Relaxed structures from a DFT study of Be on Ga's site next to a vacancy of Sb in GaSb (F-43m)

They can include metastable forms and reference structures, such as a clean host or a free molecule. Learned potentials proposed many of the starting structures, and made any amorphous part.

A periodic cell (BeGa127Sb127, charge +2), relaxed in HSE06:
255
Lattice="-12.2812 12.2812 12.2812 12.2812 -12.2812 12.2812 12.2812 12.2812 -12.2812" pbc="T T T"
Sb 10.746 10.752 -10.744
Ga 9.208 15.345 -9.207
Sb 7.685 10.741 -7.679
Ga 9.225 6.14 -6.141
Ga 6.154 9.202 -6.15
Ga 12.289 9.212 -6.138
Ga 9.221 12.274 -6.146
Sb 4.606 4.604 -4.605
Sb 16.892 4.611 -4.607
Sb 7.683 7.672 -4.609
Sb 13.82 7.673 -4.608
Sb 10.751 10.745 -4.606
Sb 7.691 13.823 -4.616
Sb 4.611 16.893 -4.608
Ga 15.366 3.085 -3.06
Ga 6.154 6.131 -3.079
Ga 12.289 6.143 -3.069
Ga 9.223 9.203 -3.077
Ga 6.176 12.264 -3.098
Ga 9.206 15.351 -3.053
Ga 3.07 21.488 -3.054
Sb 4.659 13.877 -1.564
Sb 1.595 16.941 -1.564
Sb 4.605 1.535 -1.532
Sb 10.746 1.536 -1.529
Sb 16.89 1.537 -1.531
Sb 23.024 1.536 -1.538
Sb 7.685 4.602 -1.539
Sb 13.818 4.609 -1.531
Sb 19.955 4.604 -1.536
Sb 4.613 7.664 -1.537
Sb 10.751 7.675 -1.535
Sb 16.885 7.675 -1.536
Sb 7.691 10.745 -1.536
Sb 7.666 16.887 -1.518
Sb 4.605 19.948 -1.518
Ga 3.409 11.953 -0.327
Ga 3.072 0.001 0.004
Ga 9.211 -0.001 0.004
Ga 15.353 0.004 0.001
Ga 21.492 0.003 -0.001
Ga -0.002 3.064 -0.001
Ga 6.149 3.066 -0.005
Ga 12.285 3.073 0.001
Ga 18.424 3.07 0.004
Ga 3.083 6.115 -0.011
Ga 9.221 6.135 -0.007
Ga 15.351 6.143 0.004
Ga 0.011 9.151 0.011
Ga 6.176 9.183 -0.017
Ga 12.284 9.211 -0.001
Ga 9.226 12.281 0
Ga -0.001 21.508 0
Ga 6.153 15.387 0.074
Ga 3.106 18.435 0.074
Sb 4.608 -1.531 1.538
Sb 10.743 -1.538 1.536
Sb 16.886 -1.532 1.536
Sb 1.534 1.534 1.535
Sb 7.677 1.535 1.535
Sb 13.816 1.535 1.535
Sb 19.958 1.535 1.535
Sb 4.612 4.597 1.535
Sb 10.748 4.605 1.535
Sb 16.884 4.603 1.534
Sb 1.537 7.633 1.538
Sb 7.69 7.665 1.542
Sb 13.816 7.677 1.535
Sb 10.752 10.747 1.537
Sb 7.702 13.821 1.54
Sb 1.539 19.983 1.54
Sb 4.659 10.717 1.597
Sb 4.546 16.828 1.62
Sb -1.565 16.941 1.596
Ga 3.085 -3.06 3.085
Ga 9.209 -3.072 3.073
Ga 0.004 0 3.073
Ga 6.143 0.003 3.071
Ga 12.28 -0.001 3.065
Ga 18.43 -0.005 3.066
Ga 3.068 3.067 3.069
Ga 9.208 3.074 3.064
Ga 15.35 3.069 3.067
Ga -0.012 6.115 3.084
Ga 6.14 6.137 3.067
Ga 12.275 6.149 3.066
Ga 18.412 6.131 3.078
Ga 3.058 9.163 3.058
Ga 9.206 9.227 3.07
Ga 15.344 9.208 3.074
Ga 6.153 12.355 3.107
Ga 0.074 18.435 3.106
Ga 6.136 18.418 3.067
Ga -3.054 21.488 3.07
Ga -0.328 11.953 3.41
Be 3.412 15.694 3.413
Sb 4.546 13.901 4.547
Sb 1.619 16.827 4.546
Sb 4.611 -4.607 4.611
Sb 10.745 -4.607 4.604
Sb 16.887 -4.605 4.604
Sb 1.537 -1.532 4.609
Sb 7.674 -1.536 4.604
Sb 13.816 -1.539 4.596
Sb -1.533 1.535 4.606
Sb 4.603 1.534 4.604
Sb 10.742 1.535 4.596
Sb 16.893 1.535 4.597
Sb -4.606 4.604 4.607
Sb 1.535 4.597 4.612
Sb 7.675 4.606 4.604
Sb 13.816 4.612 4.597
Sb -1.538 7.665 4.614
Sb 4.611 7.673 4.612
Sb 10.741 7.685 4.602
Sb 7.667 10.763 4.606
Sb -4.609 16.893 4.612
Sb -1.519 19.948 4.606
Sb 1.596 10.717 4.66
Sb -1.565 13.877 4.66
Ga 9.213 -6.138 6.144
Ga 6.143 -3.067 6.143
Ga 12.284 -3.072 6.13
Ga 3.07 0.003 6.143
Ga 9.208 0.003 6.13
Ga 15.364 -0.012 6.116
Ga -0.006 3.066 6.149
Ga 6.131 3.078 6.131
Ga 12.269 3.083 6.116
Ga 18.421 3.067 6.137
Ga 3.066 6.137 6.14
Ga 15.347 6.14 6.138
Ga 9.201 6.154 6.131
Ga 6.139 9.225 6.14
Ga 12.273 9.221 6.135
Ga 9.211 12.289 6.143
Ga 6.136 15.348 6.137
Ga 3.067 18.417 6.136
Ga -3.08 6.131 6.154
Ga -6.151 9.202 6.154
Ga -0.018 9.183 6.176
Ga -3.099 12.264 6.177
Ga 3.106 12.355 6.154
Ga 0.073 15.387 6.154
Sb 13.818 1.537 7.633
Sb 7.676 -4.604 7.677
Sb 13.809 -4.62 7.661
Sb 4.603 -1.536 7.675
Sb 10.739 -1.542 7.665
Sb 16.894 -1.537 7.665
Sb 1.534 1.535 7.677
Sb 7.66 1.529 7.661
Sb -1.54 4.602 7.686
Sb 4.603 4.606 7.676
Sb 10.744 4.613 7.665
Sb -4.61 7.672 7.684
Sb 1.542 7.665 7.691
Sb 7.671 7.684 7.672
Sb 13.823 7.691 7.665
Sb -7.68 10.742 7.686
Sb -1.537 10.745 7.692
Sb 4.606 10.763 7.667
Sb 10.745 10.752 7.675
Sb -4.617 13.824 7.691
Sb 1.539 13.821 7.702
Sb 7.672 13.82 7.673
Sb -1.518 16.887 7.667
Ga 9.208 -9.209 9.209
Ga 12.284 -6.152 9.209
Ga 6.143 -6.138 9.214
Ga 3.072 -3.072 9.209
Ga 9.209 -3.072 9.21
Ga 15.377 -3.109 9.173
Ga 0.003 -0.001 9.211
Ga 6.129 0.003 9.209
Ga 12.292 0.011 9.151
Ga 3.063 3.074 9.209
Ga 9.172 3.096 9.173
Ga 15.339 3.058 9.164
Ga -6.142 6.14 9.225
Ga -0.008 6.135 9.221
Ga 6.13 6.154 9.202
Ga 12.264 6.176 9.183
Ga -3.078 9.204 9.223
Ga 3.07 9.227 9.207
Ga 9.203 9.223 9.204
Ga -6.146 12.274 9.221
Ga -0.001 12.281 9.227
Ga 6.142 12.289 9.212
Ga -9.208 15.345 9.208
Ga -3.054 15.351 9.207
Sb 13.816 -7.685 10.743
Sb 10.739 -4.616 10.739
Sb 13.771 -1.578 10.703
Sb 1.536 -1.538 10.744
Sb 7.664 -1.542 10.74
Sb -1.529 1.536 10.747
Sb 4.595 1.535 10.743
Sb 10.702 1.49 10.703
Sb 1.535 4.605 10.749
Sb 7.664 4.613 10.744
Sb 4.602 7.685 10.742
Sb 10.744 7.691 10.745
Sb -10.745 10.752 10.747
Sb 7.674 10.752 10.746
Sb -1.536 7.675 10.752
Sb -4.607 10.746 10.752
Sb 1.536 10.747 10.753
Ga 11.953 3.409 11.953
Ga 9.208 -6.151 12.285
Ga 6.129 -3.072 12.285
Ga 3.064 -0.001 12.281
Ga 9.15 0.011 12.293
Ga 0 3.073 12.286
Ga 6.115 3.083 12.27
Ga -3.07 6.143 12.29
Ga 3.066 6.149 12.276
Ga 9.182 6.176 12.264
Ga -6.139 9.212 12.29
Ga -0.001 9.211 12.285
Ga 6.135 9.221 12.274
Sb 10.742 -7.685 13.817
Sb 7.66 -4.62 13.81
Sb 10.702 -1.578 13.772
Sb 4.595 -1.539 13.817
Sb 1.534 1.535 13.816
Sb 7.632 1.538 13.819
Sb -1.532 4.609 13.819
Sb 4.596 4.612 13.817
Sb -4.608 7.673 13.82
Sb 1.534 7.677 13.816
Sb 7.664 7.691 13.824
Ga 9.163 3.058 15.34
Ga 6.137 6.14 15.348
Ga 3.073 9.208 15.345
Ga 9.172 -3.109 15.378
Ga 0 0.004 15.354
Ga 6.115 -0.012 15.365
Ga -3.06 3.085 15.367
Ga 3.066 3.069 15.35
Ga 0.003 6.143 15.352
Sb 4.603 -4.605 16.888
Sb 1.535 -1.532 16.887
Sb 7.664 -1.537 16.895
Sb -1.532 1.538 16.89
Sb 4.596 1.535 16.894
Sb -4.608 4.611 16.893
Sb 1.533 4.604 16.885
Ga 3.066 -0.005 18.43
Ga 0.003 3.071 18.424
Ga 6.137 3.067 18.422
Ga 3.077 6.131 18.412
Sb 1.534 1.535 19.959
Sb -1.536 4.604 19.956
Ga -0.002 0.003 21.492

A periodic cell (BeGa127Sb127), relaxed in r2SCAN:
255
Lattice="-12.2643 12.2643 12.2643 12.2643 -12.2643 12.2643 12.2643 12.2643 -12.2643" pbc="T T T"
Sb 7.67 10.726 -7.671
Sb 13.793 10.728 -7.668
Ga 6.128 9.209 -6.125
Ga 12.267 9.188 -6.133
Ga 9.213 12.251 -6.145
Sb 4.598 4.604 -4.599
Sb 16.871 4.605 -4.597
Sb 7.664 7.667 -4.6
Sb 13.796 7.656 -4.596
Sb 10.737 10.721 -4.598
Sb 7.695 13.791 -4.605
Ga 3.07 3.07 -3.064
Ga 9.191 3.068 -3.062
Ga 15.335 3.068 -3.062
Ga 21.455 3.07 -3.063
Ga 6.12 6.149 -3.063
Ga 12.265 6.122 -3.061
Ga 9.202 9.189 -3.062
Ga 15.327 9.188 -3.056
Ga 6.138 12.234 -3.138
Ga 12.269 12.247 -3.057
Ga 3.311 15.581 -2.816
Sb 4.571 7.708 -1.563
Sb 4.606 1.534 -1.527
Sb 10.727 1.537 -1.528
Sb 16.862 1.533 -1.528
Sb 7.659 4.607 -1.527
Sb 13.797 4.591 -1.524
Sb 10.733 7.651 -1.522
Sb 16.857 7.653 -1.52
Sb 7.654 10.728 -1.548
Sb 13.79 10.699 -1.506
Sb 4.638 13.745 -1.522
Ga 9.209 0 0.018
Ga 15.33 0.002 0.013
Ga 6.144 3.067 0.015
Ga 12.271 3.052 0.015
Ga 18.384 3.068 0.018
Ga 9.205 6.12 0.018
Ga 15.329 6.111 0.027
Ga 3.064 6.159 -0.021
Ga 12.268 9.145 0.046
Ga 6.124 9.195 -0.011
Ga 3.007 12.241 -0.048
Ga 9.197 12.25 -0.011
Ga 6.157 15.342 0.009
Ga 3.084 18.411 0.015
Sb 16.866 -1.534 1.54
Sb 1.532 1.536 1.524
Sb 19.928 1.532 1.535
Sb 4.593 4.612 1.521
Sb 1.521 7.739 1.453
Sb 7.661 7.662 1.53
Sb 4.577 10.737 1.5
Sb 10.729 10.716 1.537
Sb 1.53 13.796 1.522
Sb 7.675 13.786 1.536
Sb 4.602 16.857 1.537
Sb 1.524 19.931 1.535
Sb 10.744 -1.526 1.558
Sb 7.683 1.532 1.56
Sb 13.799 1.525 1.555
Sb 10.741 4.578 1.56
Sb 16.836 4.569 1.576
Sb 13.785 7.584 1.608
Ga 0.003 6.178 3.014
Ga 3.06 9.201 3.046
Ga 6.117 12.256 3.049
Ga 3.067 -3.067 3.066
Ga 9.196 -3.064 3.069
Ga 15.318 -3.048 3.084
Ga 0.003 -0.001 3.056
Ga 6.116 0.001 3.057
Ga 12.288 -0.01 3.111
Ga 18.392 0.007 3.077
Ga 15.311 3.03 3.144
Ga 3.063 3.076 3.056
Ga 9.234 3.052 3.117
Ga 6.132 6.127 3.065
Ga 18.388 6.121 3.063
Ga 9.203 9.177 3.07
Ga 15.324 9.177 3.07
Ga -0.004 12.264 3.057
Ga 12.26 12.258 3.066
Ga 3.062 15.321 3.064
Ga -0.005 18.386 3.063
Ga -3.063 21.459 3.063
Ga 12.287 5.995 3.196
Sb 10.744 -4.574 4.607
Sb 16.866 -4.593 4.598
Sb 7.626 -1.55 4.582
Sb -1.527 1.534 4.59
Sb 4.589 1.537 4.595
Sb 1.526 4.626 4.567
Sb 7.661 4.586 4.605
Sb 19.918 4.583 4.596
Sb 10.739 7.633 4.612
Sb 16.841 7.632 4.605
Sb -1.536 7.669 4.584
Sb 4.594 7.666 4.587
Sb 1.531 10.73 4.591
Sb 7.66 10.721 4.589
Sb 13.795 10.722 4.599
Sb -1.54 13.79 4.595
Sb 4.601 13.794 4.597
Sb 10.731 13.794 4.601
Sb 1.527 16.853 4.597
Sb -1.533 19.924 4.596
Sb 4.588 19.919 4.599
Sb 13.872 -1.467 4.665
Sb 16.807 1.447 4.66
Sb 10.77 1.508 4.675
Sb 13.725 4.353 4.825
Be 15.641 -0.309 5.823
Ga 9.209 -6.114 6.132
Ga 15.33 -6.119 6.135
Ga 6.116 -3.075 6.134
Ga 12.288 -3.021 6.122
Ga 3.062 -0.003 6.13
Ga 9.165 -0.035 6.097
Ga 18.402 2.994 6.102
Ga 0.005 3.075 6.115
Ga 6.127 3.054 6.141
Ga -3.068 6.121 6.119
Ga 3.06 6.135 6.122
Ga 9.219 6.088 6.137
Ga 15.271 6.084 6.109
Ga -0.004 9.198 6.126
Ga 6.138 9.183 6.128
Ga 12.261 9.189 6.133
Ga -3.076 12.257 6.129
Ga 3.067 12.258 6.129
Ga 9.188 12.261 6.125
Ga -0.007 15.321 6.132
Ga 6.134 15.333 6.131
Ga -3.07 18.394 6.13
Ga 3.059 18.385 6.132
Ga 12.337 2.589 6.617
Sb 10.77 -1.457 7.64
Sb 16.807 -1.473 7.58
Sb 16.902 4.61 7.613
Sb 10.727 -7.66 7.669
Sb 7.683 -4.572 7.665
Sb 13.798 -4.578 7.658
Sb 4.589 -1.538 7.67
Sb 1.528 1.531 7.664
Sb 7.672 1.531 7.663
Sb 10.747 4.52 7.677
Sb -1.525 4.603 7.658
Sb 4.588 4.598 7.659
Sb 7.675 7.64 7.664
Sb -4.59 7.667 7.655
Sb 1.532 7.669 7.66
Sb 13.795 7.654 7.664
Sb -7.663 10.728 7.662
Sb -1.534 10.732 7.662
Sb 4.603 10.724 7.663
Sb 10.724 10.727 7.658
Sb -4.602 13.796 7.665
Sb 1.536 13.796 7.665
Sb 7.663 13.797 7.664
Sb -1.537 16.86 7.666
Ga 12.337 0.484 8.723
Ga 6.144 -6.117 9.2
Ga 12.271 -6.117 9.185
Ga 9.234 -3.015 9.185
Ga 15.312 -2.988 9.162
Ga 6.127 0.008 9.187
Ga -3.046 3.062 9.194
Ga 3.06 3.067 9.199
Ga 9.149 3.104 9.236
Ga -6.108 6.141 9.211
Ga 0.003 6.137 9.198
Ga 6.107 6.142 9.196
Ga 12.224 6.133 9.166
Ga -3.062 9.201 9.204
Ga 3.055 9.208 9.2
Ga 9.19 9.195 9.193
Ga 15.326 9.196 9.189
Ga -6.131 12.263 9.201
Ga -0.004 12.269 9.202
Ga 6.128 12.265 9.198
Ga 12.257 12.263 9.189
Sb 13.725 -1.307 10.486
Sb 7.659 -7.66 10.739
Sb 13.797 -7.656 10.724
Sb 10.741 -4.572 10.711
Sb 7.661 -1.527 10.719
Sb -1.525 1.526 10.735
Sb 4.588 1.526 10.731
Sb 10.747 1.545 10.652
Sb -4.578 4.597 10.729
Sb 1.53 4.602 10.735
Sb 7.613 4.617 10.749
Sb -7.662 7.668 10.725
Sb -1.527 7.671 10.734
Sb 4.585 7.675 10.732
Sb 10.719 7.66 10.73
Sb -4.593 10.735 10.738
Sb 1.528 10.74 10.737
Sb 7.661 10.729 10.729
Sb 13.791 10.729 10.721
Sb 10.728 13.798 10.728
Sb 13.742 4.627 10.76
Ga 12.286 -2.936 12.127
Ga 9.219 0.005 12.22
Ga 12.265 -9.193 12.255
Ga 9.205 -6.114 12.252
Ga 6.132 -3.068 12.26
Ga 3.06 -0.01 12.267
Ga 12.224 3.033 12.265
Ga 0.003 3.065 12.27
Ga 6.107 3.063 12.275
Ga -3.055 6.137 12.27
Ga 3.061 6.139 12.272
Ga 9.18 6.131 12.263
Ga -6.127 9.201 12.267
Ga -0.001 9.207 12.277
Ga 6.127 9.2 12.265
Ga 12.259 9.195 12.254
Ga -9.205 12.264 12.253
Ga 9.195 12.262 12.262
Sb 10.733 -7.654 13.783
Sb 7.661 -4.602 13.794
Sb 4.594 -1.545 13.799
Sb 10.739 -1.521 13.765
Sb 1.532 1.528 13.802
Sb 7.675 1.531 13.772
Sb -1.527 4.602 13.803
Sb 4.585 4.6 13.808
Sb 10.719 4.597 13.793
Sb -4.597 7.664 13.797
Sb 1.533 7.675 13.807
Sb 7.66 7.667 13.799
Sb -7.676 10.731 13.787
Sb 10.732 10.728 13.792
Ga 9.202 -9.195 15.322
Ga 9.203 -3.062 15.309
Ga 6.138 -0.004 15.315
Ga -3.062 3.071 15.334
Ga 3.055 3.067 15.34
Ga 9.19 3.06 15.327
Ga -6.127 6.134 15.333
Ga -0.001 6.144 15.339
Ga 6.127 6.133 15.332
Sb 7.66 -1.544 16.853
Sb 4.603 1.531 16.856
Sb -4.593 4.606 16.868
Sb 1.528 4.605 16.873
Sb 7.661 4.596 16.862
Ga 6.117 -3.083 18.388
Ga 3.067 -0.003 18.39
Ga -0.004 3.07 18.401
Ga 6.128 3.066 18.398
Sb 1.536 1.533 19.928

A periodic cell (BeGa127Sb127), relaxed in HSE06:
255
Lattice="-12.2812 12.2812 12.2812 12.2812 -12.2812 12.2812 12.2812 12.2812 -12.2812" pbc="T T T"
Ga 9.209 9.213 -9.21
Sb 10.747 7.681 -7.674
Sb 7.673 10.748 -7.675
Ga 9.215 6.143 -6.138
Ga 12.277 9.221 -6.138
Ga 9.203 12.286 -6.138
Ga 6.146 15.355 -6.127
Sb 10.747 4.607 -4.6
Sb 16.875 4.605 -4.595
Sb 7.671 7.673 -4.608
Sb 13.808 7.671 -4.61
Sb 10.734 10.747 -4.601
Sb 7.684 13.817 -4.582
Ga 9.209 3.071 -3.068
Ga 15.345 3.069 -3.059
Ga 6.136 6.138 -3.071
Ga 12.277 6.143 -3.061
Ga 9.193 9.211 -3.07
Ga 6.113 12.284 -3.083
Ga 12.242 12.314 -3.074
Sb 7.62 10.725 -1.556
Sb 13.761 10.711 -1.57
Sb 10.743 1.533 -1.532
Sb 7.673 4.607 -1.533
Sb 13.811 4.607 -1.525
Sb 4.59 7.664 -1.537
Sb 10.734 7.68 -1.535
Sb 4.593 13.822 -1.536
Sb 10.754 13.798 -1.46
Sb 7.67 16.88 -1.523
Ga 6.137 3.068 -0.001
Ga 12.274 3.07 0.009
Ga 18.424 3.071 -0.004
Ga 3.059 6.129 -0.002
Ga 9.203 6.143 0.005
Ga 15.348 6.142 0.008
Ga 0.003 9.204 0
Ga 6.113 9.198 0.003
Ga 12.242 9.208 0.032
Ga 9.154 12.241 -0.04
Ga 3.064 12.279 -0.002
Ga 6.134 15.343 0.01
Ga 3.067 18.432 -0.012
Sb 23.025 -1.532 1.533
Sb 1.539 1.535 1.534
Sb 7.674 1.535 1.535
Sb 13.82 1.534 1.535
Sb 19.955 1.535 1.535
Sb -1.534 4.601 1.537
Sb 4.609 4.611 1.537
Sb 10.739 4.609 1.542
Sb 16.889 4.607 1.538
Sb 1.534 7.67 1.54
Sb 7.684 7.699 1.536
Sb 13.814 7.685 1.535
Sb -1.526 10.741 1.542
Sb 4.593 10.745 1.541
Sb 10.754 10.821 1.517
Sb 1.53 13.816 1.535
Sb 7.679 13.818 1.537
Sb -1.528 16.896 1.532
Sb 4.594 16.891 1.53
Sb 1.534 19.966 1.53
Ga 3.063 -3.06 3.069
Ga -0.007 0.009 3.07
Ga 6.143 -0.004 3.071
Ga 12.278 -0.005 3.063
Ga 18.418 -0.001 3.068
Ga 3.071 3.075 3.073
Ga 9.201 3.073 3.077
Ga 15.352 3.073 3.075
Ga 21.482 3.077 3.073
Ga -0.004 6.139 3.077
Ga 12.277 6.149 3.069
Ga 6.146 6.154 3.074
Ga -3.071 9.221 3.083
Ga 3.064 9.206 3.081
Ga 9.229 9.253 3.065
Ga 15.289 9.261 3.091
Ga 0.006 12.27 3.087
Ga 6.134 12.291 3.062
Ga -3.053 15.364 3.083
Ga 3.066 15.352 3.071
Ga 9.168 15.388 3.107
Ga 0.004 18.431 3.07
Ga 6.122 18.431 3.068
Sb 4.594 -4.595 4.605
Sb 1.529 -1.525 4.607
Sb 7.683 -1.543 4.6
Sb 13.812 -1.542 4.595
Sb -1.542 1.541 4.609
Sb 4.608 1.538 4.608
Sb 10.747 1.537 4.601
Sb 16.891 1.537 4.611
Sb -4.611 4.615 4.615
Sb 1.533 4.605 4.614
Sb 7.67 4.615 4.615
Sb 13.815 4.614 4.605
Sb -1.538 7.671 4.62
Sb 4.6 7.672 4.618
Sb 10.754 7.708 4.591
Sb 1.527 10.717 4.638
Sb 7.67 10.758 4.599
Sb -1.528 13.813 4.615
Sb 4.594 13.811 4.61
Sb -4.598 16.892 4.611
Sb 1.531 16.888 4.607
Sb 7.631 16.906 4.625
Ga 12.304 9.354 6.004
Ga 6.146 -3.073 6.137
Ga 12.281 -3.083 6.131
Ga 18.418 -3.071 6.138
Ga 3.067 0.008 6.142
Ga 9.217 -0.006 6.134
Ga 15.34 -0.002 6.129
Ga -0.004 3.069 6.149
Ga 12.277 3.077 6.139
Ga 9.216 6.162 6.135
Ga 15.345 6.163 6.135
Ga 6.14 9.214 6.142
Ga -3.066 12.276 6.149
Ga 9.243 12.294 6.09
Ga 0.004 15.351 6.15
Ga 3.071 18.42 6.139
Ga 6.126 3.078 6.157
Ga -3.065 6.135 6.162
Ga 3.064 6.135 6.163
Ga 0.004 9.161 6.195
Ga 3.067 12.269 6.151
Ga 6.122 15.349 6.15
Sb 13.803 7.759 7.596
Sb 10.756 10.767 7.647
Sb 7.692 13.816 7.649
Sb 7.678 -4.605 7.676
Sb 13.817 -4.616 7.665
Sb 4.61 -1.53 7.671
Sb 10.753 -1.539 7.669
Sb 16.871 -1.537 7.664
Sb 1.533 1.535 7.685
Sb 7.689 1.545 7.669
Sb 13.815 1.54 7.67
Sb -1.527 4.591 7.708
Sb 4.582 4.597 7.711
Sb 10.744 4.62 7.671
Sb 16.881 4.618 7.672
Sb -4.61 7.678 7.677
Sb 7.671 7.677 7.678
Sb -1.533 10.733 7.689
Sb 4.598 10.73 7.688
Sb -4.605 13.816 7.674
Sb 1.534 13.811 7.685
Sb -7.672 16.887 7.67
Sb 1.522 7.596 7.759
Ga 12.281 -6.15 9.198
Ga 6.146 -6.145 9.208
Ga 3.09 -3.09 9.191
Ga 9.223 -3.077 9.204
Ga 15.346 -3.078 9.203
Ga 6.172 -0.013 9.197
Ga 12.285 0 9.204
Ga 9.21 3.083 9.221
Ga 15.345 3.081 9.206
Ga -6.141 6.142 9.214
Ga 6.132 6.142 9.222
Ga 12.286 6.195 9.161
Ga -3.063 9.191 9.222
Ga 3.068 9.18 9.232
Ga 9.218 9.222 9.191
Ga -6.153 12.278 9.191
Ga 0.001 12.274 9.22
Ga 6.152 12.278 9.196
Ga -3.052 3.065 9.253
Ga 3.007 3.091 9.261
Ga 0.022 6.004 9.354
Sb 7.683 -7.681 10.738
Sb 13.812 -7.686 10.739
Sb 10.753 -4.613 10.742
Sb 7.698 -1.534 10.747
Sb 13.814 -1.54 10.742
Sb 10.755 1.542 10.741
Sb 4.654 1.589 10.728
Sb 13.808 4.638 10.717
Sb -7.683 7.688 10.73
Sb 10.748 7.689 10.733
Sb -4.611 10.739 10.737
Sb 7.67 10.736 10.74
Sb -7.676 13.815 10.74
Sb 4.613 13.813 10.74
Sb 10.742 13.812 10.739
Sb 4.61 -4.61 10.751
Sb 7.664 4.607 10.762
Sb -1.526 7.646 10.767
Sb 4.577 7.628 10.778
Sb 1.535 10.735 10.753
Sb 1.458 4.369 11.002
Ga 3.347 -0.279 12.003
Ga 12.278 -9.218 12.277
Ga 9.217 -6.147 12.275
Ga 6.172 -3.084 12.269
Ga 9.233 0.002 12.283
Ga 12.287 3.087 12.27
Ga -3.038 6.09 12.294
Ga 3.05 6.057 12.321
Ga 9.216 6.149 12.276
Ga -6.129 9.196 12.279
Ga 0.006 9.194 12.294
Ga 6.128 9.191 12.278
Ga 12.282 9.22 12.274
Ga -9.206 12.278 12.276
Ga -3.078 12.276 12.277
Ga 3.075 12.276 12.278
Ga 9.204 12.277 12.276
Ga 6.148 3.101 12.357
Ga 0.042 2.582 12.765
Sb 7.689 -4.612 13.826
Sb 7.709 1.54 13.821
Sb -1.505 4.534 13.848
Sb -4.589 7.649 13.816
Sb 1.537 7.653 13.823
Sb 7.676 7.674 13.816
Sb -7.669 10.74 13.813
Sb -1.539 10.739 13.812
Sb 4.605 10.739 13.815
Sb 4.654 -1.554 13.87
Sb 4.552 4.546 13.907
Ga 0.041 0.483 14.864
Ga 6.14 6.131 15.345
Ga 3.071 9.197 15.348
Ga 6.126 -6.124 15.359
Ga 6.148 0.076 15.382
Ga 0.028 6.095 15.363
Ga -3.059 9.191 15.35
Be 3.395 3.391 15.672
Sb 1.458 -1.28 16.65
Sb -1.505 1.567 16.815
Sb 4.552 1.626 16.827
Sb 1.617 4.54 16.821
Sb 4.582 -4.57 16.878
Sb 7.664 -1.519 16.888
Sb -1.522 7.649 16.879
Sb 4.61 7.67 16.887
Ga 3.05 0.04 18.338
Ga 6.132 -3.059 18.423
Ga 0.028 3.082 18.376
Ga 6.14 3.064 18.413
Ga -3.072 6.138 18.419
Ga 3.061 6.123 18.405
Sb 4.577 -1.503 19.909
Sb 1.537 1.542 19.934
Sb -1.522 4.597 19.931
Ga 3.068 -3.049 21.462
Ga 0.006 0.013 21.476
Ga -3.059 3.069 21.473
Ga 3.071 3.067 21.478
Sb 1.535 -1.528 23.016
